DFT results

Within optB88-vdW//r2SCAN+rVV10, tricarbonyl(trimethylenemethane)ruthenium adsorbed on a full inhibitor layer of bis(dimethylamino)dimethylsilane (bound by SiMe2(NMe2)2 + H* → SiC4H12N* + C2H7N; 1.9 per nm²) on model Ru native oxide: disordered RuO2 overlayer on Ru(0001), 3.8 OH per nm² (1.57 nm² supercell) (remark: not checked against measurements; its electronic state is in doubt; one patch of a glass that a learned potential made) is found to have an adsorption energy for molecular (undissociated) adsorption, negative if favorable of -0.74 eV.
Within HSE06 on r2SCAN geometries, a Ga atom (bonded to 5 O; to 4 O without the defect; 2.38 Å from the defect) at interstitial H (charge -1; as a hydroxyl; nearest metals Ga at 2.4 Å, In at 2.8 Å, In at 2.8 Å, Ga at 2.9 Å and Zn at 2.9 Å) in a-InGaZnO4 at a low density of 5.53 g/cm³ (remark: such values missed their lab check; a learned potential made the glass; it may ionize in a larger cell; metals trap two of the electrons, and in HSE06 such forms are almost never as stable as charge +1; includes a lasting rearrangement of the glass) is found to have a ⁷¹Ga NMR quadrupolar coupling parameter C_Q of 21.8 MHz.
Within ωB97M-V//ωB97X-D3(BJ), the reaction IrOF3(g) → IrOF2(g) + F(g) (remark: not checked against measurements) is found to have a dissociation energy at 0 K of 2.83 eV.
cyclo[CH2CH2CH2CHCH]* on Ir(211) was studied in detailed balance with unit sticking on rev-vdW-DF2 (remark: this method missed its lab check on binding energies), where its log10 of the desorption rate constant in s⁻¹ at 200 °C equals -5.3, its log10 of the desorption rate constant in s⁻¹ at 300 °C equals -1.3 and its log10 of the desorption rate constant in s⁻¹ at 400 °C equals 1.5.
Within rev-vdW-DF2, interstitial Si in the subsurface of Al/Sc-terminated Al3Sc(111) (1.1 Si nm⁻², minimum-energy subsurface site no deeper than 2.15 Å) (remark: metastable, as a structure with a displaced host atom lies lower) is found to have a vertical position of Si above the clean surface's outermost atoms of -0.41 Å, a distance between Si and the closest Al atom of 2.55 Å, a distance between Si and the closest Sc atom of 3.06 Å and a net charge on silicon (Bader partitioning) of -1.63 e.
Within HISS, threefold-coordinated Si atom bonded to two Si and one O, close to the HfO2/Si(001) interface (depth 0.5 Å in the Si, upper (001) face against HfO2, interface 1) (remark: one site in one model; the same calculation in HSE06 failed its lab check) is found to have an effective correlation energy U_eff at charge state 0 of 0.94 eV.
NiZnSb (space group F-43m) (r2SCAN structure) was studied in r2SCAN + Boltzmann transport with a constant relaxation time (remark: this method missed its lab check on Hall coefficients for a constant mean free path), where its 295 K ordinary Hall coeff. (low field, − for electrons, + for holes) equals 1.36 ×10⁻¹⁰ m³/C.
the aqueous-phase conversion of [PtCl(H2O)3]⁺ to [PtCl(OH)(H2O)2] with release of H⁺ was studied in r2SCAN-D4/SMD//B3LYP-D4 with 12 explicit outer waters (remark: the same calculation in ωB97M-V/SMD missed its lab check; the method's mean absolute error on like measurements is 2.6 log units), where its acid dissociation exponent at 25 °C equals 4.4.
Within binary-encounter-Bethe (BEB) theory on Hartree-Fock orbitals with an ωB97M-V threshold, gaseous CrS (name: chromium monosulfide) (remark: not checked against measurements; its ionization threshold is unsure; Hartree-Fock's electronic state may differ from DFT's; spin-contaminated) is found to have an electron-impact ionisation rate coefficient for Maxwellian electrons at kT = 2 eV of 6.1e-16 m³/s, an electron-impact ionisation rate coefficient for Maxwellian electrons at kT = 3 eV of 3.6e-15 m³/s, an electron-impact ionisation rate coefficient for Maxwellian electrons at kT = 5 eV of 1.8e-14 m³/s and an electron-impact ionisation rate coefficient for Maxwellian electrons at kT = 10 eV of 7.1e-14 m³/s.
Within LAK on r2SCAN geometries, an O atom (bonded to 2 Ga and 1 Zn at 1.80 to 1.97 Å) in amorphous Ga-Zn oxide (Ga:Zn = 1:5) (defect-free, quenched sample 1) (remark: such values missed their lab check; a learned potential made the glass) is found to have a ¹⁷O C_Q of 5.06 MHz.
the Σ17(410)[001] STGB in fcc Au was studied in r²SCAN (remark: this method missed its lab check), where its grain boundary energy (γgb) equals 0.421 J m-2 and its area-normalized excess volume equals 0.34 Å.
nitrogen incorporated in place of oxygen in an amorphous oxide of In, Ga and Zn in the atomic ratio 1:3:2 (O site with d(O–Ga) = 1.89 Å and d(O–Zn) = 1.99, 1.99, 2.00 Å in the defect-free cell) was studied in HSE (remark: a learned potential made the glass; not checked against measurements, and a related check on crystals missed; the RPA puts such levels lower in energy; one site in one model), where its (+1/-1) thermodynamic transition level below the conduction band edge equals 0.93 eV.
Within r2SCAN with HSE06 band edges, the Cr_i defect in 4H-CSi (remark: a lower state may be missing) is found to have a ZPL of the conduction-band-to-defect transition (initial charge state +2) of 1.93 eV, a Franck–Condon relaxation energy on electron trapping by the +2 charge state of 0.30 eV, an average phonon energy for electron capture in charge state +2 of 95 meV, a Huang–Rhys factor S (lower bound, electron capture, q = +2) of 3.1, a classical electron capture barrier for charge state +2 of 2.25 eV and an emission bandwidth at 300 K for electron capture by a center of charge +2 of 0.41 eV.
The Hf_C defect in diamond (C) (electrically neutral) was studied in PBEsol (partly with r2SCAN force constants) + T-matrix and Boltzmann transport (remark: the same calculation in r2SCAN missed its lab check; rough, as it's largely extrapolated to long waves; from a small supercell, whose images affect the defect strongly), where its κL at 300 K with 1 × 10²¹ defects/cm³ equals 72.5 W/m-K.
Within r²SCAN, shear displacement by [001] across the (110) plane in cubic AlNi (space group Pm-3m, cubic) (3% compressive strain normal to the plane, including the work done against the constant normal stress) (remark: not checked against measurements) is found to have a γus (normal and lateral relaxation) of 964 mJ/m² and a position of the unstable stacking fault as a fraction of the slip vector (normal and lateral relaxation) of 0.72.
Within r²SCAN, a nearest-neighbor Vac_Ga–Mn_Ga pair in GaN (total magnetic moment 2 μB for q = -1 and 3 μB for q = -2) (remark: the spin is unsure; may be a broken-symmetry spin state) is found to have a ΔQ (-1/-2) of 1.22 amu^½ Å and a maximum displacement of any atom between the q = -1 and q = -2 geometries of 0.11 Å.